Calculated properties

[RPBE ΔSCF on r2SCAN+rVV10 geometries] bare (0001)-oriented cobalt surface, surface Co atom (bonded to 9 Co, and to Cl and W of the adsorbate; 0.1 Å above the adsorbate-free surface's top heavy atom; one of 2 alike) beside reacted WOCl4 (split into Cl3OW (on Co) and Cl (on Co)), areal coverage of 1.19 per square nanometer (remark: its lab check passed, but had no case like this; its calibration, in a metal, may not carry over; other products may be lower; about the mean of a spin-split line): binding energy of the Co 2p3/2 photoemission line (zero at the Fermi level, calibrated using one measured line) = 778.05 eV